Computed values

[r2SCAN+rVV10] K2UAsS5 (Cmc21): nearest neighbours (As–S) = 2.15 Å, nearest neighbours (U–S) = 2.46 Å, nearest neighbours (K–S) = 3.15 Å
[r2SCAN+rVV10] K3NaTl2Cl6 (C2/m): nearest neighbours (Na–Cl) = 2.93 Å, nearest neighbours (K–Cl) = 3.04 Å, nearest neighbours (Tl–Cl) = 3.14 Å
[r2SCAN] AlRhF6 (R-3): nearest neighbours (Al–F) = 1.81 Å, nearest neighbours (Rh–F) = 1.98 Å
[r2SCAN] NiPtSi2 (P4mm): nearest neighbours (Ni–Si) = 2.29 Å, nearest neighbours (Pt–Si) = 2.40 Å